Computed values

| formula | space group | system | measured | method | remark | result |
|---|---|---|---|---|---|---|
| tetragonal Al2GaCu5 | I4/mmm | (100) surface, 4.2 Å thick | - | DFT-HSE06 | - | calculated band gap 0.00 eV |
| trigonal Sn2Au2CaSr | P-3m1 | (11-20) surface, 4.8 Å thick | - | DFT-HSE06 | - | work function 3.40 eV |
| Ta2FeIr2NiZn2 | P-4m2 | - | - | PBEsol+DMFT | - | largest lasting moment of a d shell in the paramagnet 0.460 μB; largest instantaneous moment of a d shell 1.772 μB |
| tetragonal ScY4S4 | I4/m | (110) surface, 11.9 Å thick | - | r2SCAN+SOC | - | work function 2.63 eV |
| cubic Rh6Mn2B | Fm-3m | (111) surface, 17.9 Å thick | - | DFT-r2SCAN | - | surface energy 2.05 J/m2 |
| InMnF3 | Ama2 | (100) surface, 4.1 Å film | - | BEEF-vdW | not the ground state | ionization energy 5.70 eV |
| tetragonal ZrHf2Mg2 | I4/mmm | neutral Mg vacancy, 25-atom simulation cell, with respect to the elemental phases | - | MS-B86bl | doubtful: it includes the strain energy of another functional's geometry | formation energy 1.43 eV |
| monoclinic Al2Ni | C2/m | (100) surface, 6.4 Å thick | - | DFT (LDA) | doubtful: it includes the strain energy of another functional's geometry | surface energy 1.37 J/m2 |
| orthorhombic perovskite ZrPbO3 | Pbam | - | - | DFT-HSE06 | doubtful: it includes the strain energy of another functional's geometry | formation energy -2.59 eV/atom |
| hexagonal HfB2 | - | (11-20) surface, 9.4 Å thick | HfB2 (P6/mmm): work function = 3.85 eV | DFT (LDA) | - | work function 4.35 eV |
| trigonal PdPt2Sr6 | P-31m | - | - | MACE-MPA-0 (machine-learned potential) | - | shear modulus (Hill average) 11.73 GPa; Young's modulus (Hill average) 30.52 GPa; elastic constant C11 39.91 GPa; elastic constant C12 18.51 GPa; elastic constant C13 18.99 GPa; elastic constant C33 36.86 GPa |
| orthorhombic Ga3InAs2Sb2 | Cmm2 | - | - | DFT-r2SCAN | - | lattice constant a 8.489 Å; lattice constant b 8.518 Å; lattice constant c 6.018 Å |
| orthorhombic TaBa2As3 | Cmcm | neutral Cu interstitial, 24-atom simulation cell, with respect to the elemental phases | - | PET-OMat-S (machine-learned potential) | - | formation energy 1.17 eV |
| 1T-NbSe2 | P-3m1 | Re dopant on a Nb site, sublattice concentration 1/9 | - | r2SCAN+rVV10 | - | substitution energy 1.68 eV |
| orthorhombic Zr6NO2 | Pnnm | - | - | MACE-MPA-0 (machine-learned potential) | - | shear modulus (Hill average) 78.85 GPa; Young's modulus (Hill average) 205.4 GPa; Poisson's ratio (Hill average) 0.302; longitudinal speed of sound in a polycrystal 6.407 km/s; transverse speed of sound in a polycrystal 3.409 km/s; elastic Debye temperature 448.8 K |
| Y4Co2Ni6SiGe7 | I-42m | - | - | DFT-r2SCAN | - | density of states within about 0.4 eV of the Fermi level 0.442 states/eV per atom; spin polarisation near the Fermi level 0.10 %; largest spin moment on one atom 1.167 μB; energy of mixing from Y2CoNi3Ge4 and Y2CoNi3Si4 in the P-4m2 structure 0.556 meV/atom |
| tetragonal SnInAg5 | P4/mmm | - | - | SCAN+rVV10 | - | density of states within about 0.4 eV of the Fermi level 0.363 states/eV per atom |
| monoclinic Mo7W5 | P2/m | Pb dopant on a Mo site (site 4 of 4), sublattice concentration 1/14 | - | vdW-DF3-opt2 | doubtful: it includes the strain energy of another functional's geometry | substitution energy 2.97 eV |
| orthorhombic Al2Ni3 | Fdd2 | Co dopant on a Ni site (site 1 of 2), sublattice concentration 1/18 | - | BEEF-vdW | doubtful: it includes the strain energy of another functional's geometry | substitution energy 0.56 eV |
| B-type Sc2O3 | C2/m | Pb substituting for Sc (site 3 of 3), 1 in 12 | - | PET-OMat-S (machine-learned potential) | - | substitution energy 7.79 eV |
| EuPd3 | Pm-3m | (111) surface, 9.5 Å film | - | DFT-PBEsol | - | work function 3.69 eV |
| monoclinic YSbS3 | P2_1/m | - | - | DFT-HSE06 | - | formation energy -1.27 eV/atom |
| In2GaTeSe2 | - | neutral Ga vacancy (next to 1 In, 2 Se and 1 Te) in a sheet, 36-atom cell | - | DFT-HSE06 | doubtful | ionization energy 5.91 eV |
| NbRh8 | I4/mmm | (001) surface, 3.8 Å film | - | DFT-PBEsol | - | density of states within about 0.2 eV of the Fermi level 1.960 states/eV per atom |
| WPd5Cu4 | P4/mmm | (110) surface, 3.9 Å film | - | optB88-vdW | doubtful: it includes the strain energy of another functional's geometry | surface energy 1.84 J/m2 |
| tetragonal TiCuGe | I4/mmm | (100) surface, 10.8 Å thick | - | DFT-r2SCAN | - | density of states within about 0.2 eV of the Fermi level 0.550 states/eV per atom |
| W4Mo3 | C2/m | (001) surface, 5.2 Å film | - | BEEF-vdW | - | calculated band gap 0.00 eV |
| orthorhombic Mn2Ge | Fmmm | - | - | SevenNet-l3i5 (machine-learned potential) | - | volume 13.5 Å³/atom |
| orthorhombic Pb2CaTe3 | Immm | (010) surface, 16.0 Å thick | - | HSE12 | - | electron affinity 3.15 eV |
| orthorhombic NbTi3Zr2N6 | Pmm2 | neutral Zr vacancy (site 2 of 2), supercell of 48 atoms | - | DFT (LDA) | - | density of states within about 0.4 eV of the Fermi level 0.397 states/eV per atom |
| orthorhombic PNF2 | Cmc2_1 | - | PNF2 (P21/c): refractive index = 1.428 (at 589 nm, middle principal value, 293 K) | HSE06+BSE | - | binding energy of the lowest direct exciton 2.337 eV; energy of the lowest bright exciton 5.386 eV; refractive index at 589 nm with excitons 1.603 |
| La2AgAs | Cmcm | - | - | DFT-r2SCAN | - | lattice constant a 4.201 Å; lattice constant b 19.48 Å; lattice constant c 5.918 Å; density 6.316 g/cm³; mean distance to the nearest neighbour 3.012 Å; shortest distance between two atoms 2.963 Å |